Task: estimate the PBEsol result for Al1 F3 (space group No. 221).
Answer: conduction-band effective mass 0.54 m_e

Q: What does LDA give for a freestanding sheet of ordered SnS0.5Se0.5 (space group No. 38) (3L) (remark: doubtful)?
A: The conduction-band effective mass is 1.06 m_e.

Task: estimate the vdW-DF-C09 result for Ge2 Hf1 N4 (space group No. 227).
Answer: conduction-band effective mass 0.66 m_e

Task: estimate the PBE+D3(BJ) result for a freestanding sheet of Sb1 Sc1 Se2 Te1 (space group No. 160) (1L).
Answer: conduction-band effective mass 0.12 m_e

Task: estimate the PBEsol+D3(BJ) result for In3Al2As4Sb (space group P1) (remark: doubtful: the gap is so narrow that the bands may be inverted).
Answer: conduction-band effective mass 0.03 m_e

Task: estimate the PBEsol result for Hf1 O9 Pb3 Ti1 Zr1 (space group No. 6) (remark: doubtful).
Answer: conduction-band effective mass 2.24 m_e

Q: What does PBEsol give for Hf2GeSi3N8 (space group Cm)?
A: The conduction-band effective mass is 0.36 m_e.

Task: estimate the PBE+D3(BJ) result for As1 Ge1 Mg1 P1 (space group No. 24).
Answer: conduction-band effective mass 0.11 m_e

Q: What does PBE+D3 give for ordered Cs0.75Rb0.25Cl0.5Br0.5 (space group No. 139)?
A: The conduction-band effective mass is 0.41 m_e.

Task: estimate the vdW-DF2 result for a freestanding sheet of ordered In0.5Ga0.5Se (space group No. 8) (2L).
Answer: conduction-band effective mass 0.14 m_e

Q: What does PBE+D4 give for a sheet of As4S3Se3 (space group Cm) (1 layer)?
A: The conduction-band effective mass is 0.15 m_e.

Task: estimate the PBEsol result for Cs2 F1 H5 Mn1 (space group No. 107).
Answer: conduction-band effective mass 2.94 m_e

Q: What does optB88-vdW give for a freestanding sheet of Br6 Cd1 Ge1?
A: The conduction-band effective mass is 1.53 m_e.

Q: What does PBEsol give for Li1 Nb1 O3 (space group No. 12) (remark: doubtful)?
A: The conduction-band effective mass is 1.39 m_e.

Task: estimate the PBEsol result for Mo1 O9 W2 (space group No. 164) (remark: doubtful: the gap is so narrow that the bands may be inverted).
Answer: conduction-band effective mass 0.22 m_e

Q: What does PBE+D3(BJ) give for rhombohedral ZnIn2S4 (space group R3m)?
A: The conduction-band effective mass is 0.11 m_e.